DFT results

* O interstitial defect in amorphous InGaZnO$_{4}$, at a site where it rests at charge 0 as a peroxide ion, with O bonded to Ga at 1.95 Å, In at 2.29 Å, and O bonded to Ga at 1.90 Å, Zn at 1.97 Å, Fermi level at the conduction band minimum, against ½O2: HISS (remark: a learned potential made the glass; not checked against measurements, and a related check on crystals missed; one site in one model) formation energy of the defect in the 0 charge state 0.86 eV, formation energy of the defect in the -2 charge state -1.84 eV
* Ru(PF$_{3}$)$_{4}$ adsorbed on N-precovered Ru(0001) with 3.8 N atoms per nm², supercell area of 1.59 nm²: r2SCAN+rVV10//rev-vdW-DF2 (remark: the same calculation in rev-vdW-DF2 missed its lab check on clean surfaces; an adsorbed state may be short-lived) reaction energy to form it from solid ruthenium and gaseous HF, PH$_{3}$ and H$_{2}$ -10.60 eV, adsorption energy difference from the bare surface (positive if weaker) 0.49 eV
* Al(CH$_{3}$)$_{2}$BrCl adsorbed on the Al/Sc termination of Al$_{3}$Sc(111): rev-vdW-DF2 (remark: this method missed its lab check) formation energy w.r.t. Al(s) + HBr(g) + CH$_{4}$(g) + HCl(g) + H$_{2}$(g) -2.73 eV
* adsorbed atomic H on (111)-oriented iridium precovered with 2.5 × 10¹⁴ EtCp ligands/cm², supercell area of 1.61 nm²: optB88-vdW//rev-vdW-DF2 (remark: the same calculation in rev-vdW-DF2 missed its lab check on clean surfaces) formation energy with H$_{2}$(g) as the reference state -0.38 eV
* the Mo vacancy on bcc Mo(111), in a larger cell of 135 sites, ideal cut: PBEsol (remark: not checked against measurements; this ideal face wouldn't be stable in equilibrium) ΔE$_{f}$ (bulk reference) 0.46 eV
* missing O atom near the interface of amorphous Al$_{2}$O$_{3}$ with amorphous InGaZnO$_{4}$, 5.1 Å from interface 2 in a-Al$_{2}$O$_{3}$, coordinated by 3 Al, E$_{F}$ at the a-InGaZnO$_{4}$ VBM, chemical potential referenced to O$_{2}$ molecules: HISS (remark: one site in one model; includes a wider rearrangement of the stack; not converged with the cell's size; a lower structure may be missing; not checked against measurements) formation energy, charge state +2 -2.84 eV
* CH$_{2}$CH(C)O on Rh(211): RPBE//rev-vdW-DF2 (remark: the same calculation in rev-vdW-DF2 missed its lab check) formation energy referenced to gas-phase CH$_{4}$, H$_{2}$O and H$_{2}$ 4.57 eV
* an O vacancy holding two H in amorphous In-Ga-Zn oxide (In:Ga:Zn = 1:3:6), mean over sites, Fermi level at the conduction band minimum, against ½O2 and ½H2: DD-PBE0 (remark: a learned potential made the glass; not checked against measurements) formation energy of the defect in the +2 charge state 4.11 eV, formation energy of the defect in the 0 charge state 3.70 eV
* AlH(CH2CHCH2) adsorbed on Al/Ir-terminated IrAl(110): r2SCAN+rVV10//rev-vdW-DF2 (remark: the same calculation in rev-vdW-DF2 missed its lab check) reaction energy of formation from solid aluminum, gaseous CH$_{4}$ and gaseous H$_{2}$ 0.73 eV
* cyclo[CH$_{2}$CH$_{2}$CH$_{2}$CHCH$_{2}$CH$_{2}$CHCH] ring on Al-terminated CuAl$_{2}$(001) (θ phase): RPBE//rev-vdW-DF2 (remark: the same calculation in rev-vdW-DF2 missed its lab check) E$_{f}$ (vs. CH$_{4}$(g), H$_{2}$(g)) 8.75 eV
* Hf(NH$_{2}$)(HI)I$_{3}$ adsorbed on the Hf/N termination of HfN(100): rev-vdW-DF2 (remark: this method missed its lab check; the program warned about an electronic state) reaction energy to form it from solid hafnium and gaseous HI, NH$_{3}$ and H$_{2}$ -9.44 eV
* F interstitial in amorphous In-Ga-Zn-O (In:Ga:Zn = 4:1:1), fluoride site in the -1 state, F bound to 2 In (2.20, 2.26 Å), E$_{F}$ at the CB edge, ref. ½F$_{2}$: HISS (remark: a learned potential made the glass; not checked against measurements; one site in one model; includes a lasting rearrangement of the glass) formation energy of the defect in the -1 charge state -3.53 eV
* intact O$_{2}$ molecule in the interstitial space of amorphous In–Ga–Zn oxide (In/Ga/Zn = 3/1/2), located by a void, where at net charge 0 it sits as triplet molecular O$_{2}$, one end forming a 2.45 Å Zn–O bond and the other O free of metal bonds, electron chemical potential at the CBM, referred to gaseous O$_{2}$: HSE06 (remark: a learned potential made the glass; not checked against measurements, and a related check on crystals missed; without dispersion; one site in one model) formation energy of the defect in the 0 charge state 1.20 eV, formation energy of the defect in the -2 charge state 0.70 eV
* intact N$_{2}$ molecule in the interstitial space of amorphous In–Ga–Zn oxide (In/Ga/Zn = 2/1/3), void-edge site that at charge 0 holds an end-on N$_{2}$ molecule, distal N not bonded to a metal, proximal N 2.20 Å from Zn, Fermi energy at the conduction band bottom, N$_{2}$ gas as reference: DD-PBE0 (remark: a learned potential made the glass; not checked against measurements; without dispersion; one site in one model) formation energy of the defect in the 0 charge state 1.77 eV
* CNH2 adsorbed on Co(0001): r2SCAN+rVV10//rev-vdW-DF2 (remark: the same calculation in rev-vdW-DF2 missed its lab check) formation energy referenced to gas-phase CH$_{4}$, NH$_{3}$ and H$_{2}$ 1.48 eV
* BHCl on Cu(111): r2SCAN+rVV10//rev-vdW-DF2 (remark: the same calculation in rev-vdW-DF2 missed its lab check) formation energy referenced to gas-phase BH$_{3}$, HCl and H$_{2}$ -1.67 eV